Simulation summary

La2Mo2Si2C in C2/m / r2SCAN / occupation n_5d per La atom 2.1 / occupation n_4f per La atom 0.2 / occupied La 4f band centre relative to E$_{F}$ -1.82 eV / occupation n_4d per Mo atom 5.2 / occupied Mo 4d band centre relative to E$_{F}$ -2.35 eV / occupation n_3p per Si atom 2.9
CaBiNiO5 in P21/c / r2SCAN+U / occupation n_6s per Bi atom 1.0 / VBM-referenced center of mass of the occupied Bi 6s partial DOS -9.00 eV / occupation n_6p per Bi atom 1.1 / VBM-referenced center of mass of the occupied Bi 6p partial DOS -4.07 eV / occupation n_3d per Ni atom 7.9 / VBM-referenced center of mass of the occupied Ni 3d partial DOS -4.24 eV
CdAlCrO$_{4}$ in P4$_{1}$22 / r2SCAN+U / occupation n_4d per Cd atom 9.9 / VBM-referenced center of mass of the occupied Cd 4d partial DOS -6.78 eV / occupation n_3p per Al atom 0.6 / VBM-referenced center of mass of the occupied Al 3p partial DOS -4.30 eV / occupation n_3d per Cr atom 4.1 / VBM-referenced center of mass of the occupied Cr 3d partial DOS -1.78 eV
orthorhombic Bi$_{4}$Ti$_{3}$O$_{12}$ in Aea2 / r2SCAN / occupation n_2p per O atom 4.9 / VBM-referenced center of mass of the occupied O 2p partial DOS -2.47 eV